Bi_W (next to 6 Se) in W₃MoSe₃Te₅ [P3m1, No. 156] (1 in 9) was studied in HSE06 (remark: doubtful: it includes the strain energy of another functional's geometry), where its ΔE_sub equals 3.31 eV.
Within PET-OMat-S (machine-learned potential), TiVWFe₇Co₂ [Cm, No. 8] is found to have a speed of sound (shear waves, polycrystal) of 2.344 km/s and a Debye temperature from elastic constants of 346.2 K.
Te_Mo⁰ (site 1 of 2) in BaMo₆Te₆ [P6̄, No. 174] (26-atom cell, from the pure elements) was studied in SevenNet-0 (machine-learned potential), where its defect formation enthalpy ΔH_f equals 0.95 eV.
Within r²SCAN, the RhAuCu₂ (1 1 0) surface [P4/mmm, No. 123] (5.8 Å film) is found to have an electron work function of 4.98 eV.
FeCo₂Pt [P4/mmm, No. 123] was studied in r²SCAN-L, where its electronic density of states near the Fermi level (within about 0.4 eV) equals 0.873 states/eV per atom, its spin polarization ratio near the Fermi energy equals -55.20 % and its largest single-site spin moment (m_max) equals 2.851 μB.
Within PBEsol, the (110) surface of Pt3Ni [Pmmm] (8.8 Å film) is found to have an electronic density of states near the Fermi level (within about 0.2 eV) of 1.774 states/eV per atom, a spin polarization ratio near the Fermi energy of -28.87 % and a largest single-site spin moment (m_max) of 0.802 μB.
Within mBEEF, HfZr2TiN2 [Amm2] is found to have a calculated electronic band gap of 0.00 eV.
the Rh₂Pt (0001) surface [P3̄m1, No. 164] (13.2 Å film) was studied in HSE06 (remark: doubtful: it includes the strain energy of another functional's geometry), where its surface energy equals 2.54 J m-2.